Calculations on HgO$_3$Pb (space group R$\bar{3}$, rhombohedral) with DFT-r2SCAN yield a shortest Pb–O bond length of 2.16 angstrom and a shortest Hg–O bond length of 2.26 angstrom.
Calculations on O$_6$PtRh$_2$Zn (space group Cmmm, orthorhombic) with DFT-r2SCAN yield a shortest Pt–O bond length of 1.93 angstrom, a shortest Rh–O bond length of 1.98 angstrom and a shortest Zn–O bond length of 2.14 angstrom.
With DFT-r2SCAN, we obtain for PdPtRh$_6$ (space group P4/mmm, tetragonal) a shortest Rh–Pt bond length of 2.70 angstrom, a NN Rh–Rh separation of 2.70 angstrom and a shortest Rh–Pd bond length of 2.71 angstrom.
Calculations on AsSn$_2$Te$_3$Y$_6$ (space group C2/m, monoclinic) with r2SCAN+rVV10 yield a shortest Y–As bond length of 2.91 angstrom, a shortest Y–Sn bond length of 2.99 angstrom and a shortest Y–Te bond length of 3.11 angstrom.
Calculations on AuGa$_3$La (space group Cmcm, orthorhombic) with DFT-r2SCAN yield a shortest Au–Ga bond length of 2.52 angstrom and a shortest La–Ga bond length of 3.30 angstrom.
With DFT-r2SCAN, we obtain for FeHf$_2$Ir$_9$ (space group P4/mmm, tetragonal) a shortest Fe–Ir bond length of 2.69 angstrom, a NN Ir–Ir separation of 2.69 angstrom and a shortest Hf–Ir bond length of 2.76 angstrom.
Calculations on AgNbZr$_2$ (space group P4/mmm, tetragonal) with DFT-r2SCAN yield a shortest Zr–Nb bond length of 2.93 angstrom and a shortest Zr–Ag bond length of 3.02 angstrom.
Calculations on La$_2$PuSe$_4$Th (space group P2/m, monoclinic) with r2SCAN+rVV10 yield a shortest Pu–Se bond length of 2.95 angstrom, a shortest Th–Se bond length of 2.97 angstrom and a shortest La–Se bond length of 3.02 angstrom.
Calculations on BaIrSn$_3$ (space group I4mm, tetragonal) with DFT-r2SCAN yield a shortest Ir–Sn bond length of 2.58 angstrom and a shortest Ba–Sn bond length of 3.56 angstrom.
Calculations on RhRu$_2$ (space group C2/m, monoclinic) with DFT-r2SCAN yield a NN Ru–Ru separation of 2.61 angstrom and a shortest Ru–Rh bond length of 2.63 angstrom.
With DFT-r2SCAN, we obtain for BaNiPdZn (space group R3m, rhombohedral) a shortest Ni–Zn bond length of 2.52 angstrom, a shortest Pd–Zn bond length of 2.54 angstrom and a shortest Ba–Ni bond length of 2.98 angstrom.
Calculations on Mn3Au5 (space group P4/mmm) with DFT-r2SCAN yield a shortest Mn–Au bond length of 2.75 angstrom.
With DFT-r2SCAN, we obtain for YScAu2Ga2 (space group P-3m1) a shortest Au–Ga bond length of 2.56 angstrom, a shortest Sc–Ga bond length of 2.96 angstrom and a shortest Y–Au bond length of 3.20 angstrom.
With DFT-r2SCAN, we obtain for As$_2$K$_3$O$_5$Rb (space group Cm, monoclinic) a shortest As–O bond length of 1.73 angstrom, a shortest K–O bond length of 2.60 angstrom and a shortest Rb–O bond length of 2.88 angstrom.
Calculations on La2NiNpS5 (space group Cmc21) with DFT-r2SCAN yield a shortest Ni–S bond length of 2.25 angstrom, a shortest Np–S bond length of 2.74 angstrom and a shortest La–S bond length of 2.92 angstrom.
With DFT-r2SCAN, we obtain for HgCdGe2O6 (space group C2/c) a shortest Ge–O bond length of 1.73 angstrom, a shortest Hg–O bond length of 2.08 angstrom and a shortest Cd–O bond length of 2.22 angstrom.